Crystal, Method, Remark, Thermochemical reaction threshold ΔE(0 K) [eV]
the gas-phase dissociative electron attachment e⁻ + MoMeF4 → MoMeF3 + F⁻, PBE0-D3(BJ)//ωB97X-D3(BJ), not checked against measurements, 0.78
the gas-phase dissociative electron attachment e⁻ + RuH(CO)2 → RuH(CO)⁻ + CO, r²SCAN-D4//ωB97X-D3(BJ), not checked against measurements; a ground state's spin is unsure, 1.21
BaH⁺ formation from gas-phase BaH2 (e⁻ + BaH2 → BaH⁺ + H + 2e⁻), r²SCAN-D4//ωB97X-D3(BJ), not checked against measurements, 7.14
the gas-phase dissociative electron attachment e⁻ + NHCl → NCl + H⁻, PBE0-D3(BJ)//ωB97X-D3(BJ), not checked against measurements, 2.63